1. InGa6As7 in R3, rhombohedral: HSE06 average electron effective mass 0.05 m₀
2. Tl2O in R-3m: r²SCAN+D3(BJ) average electron effective mass 0.18 m₀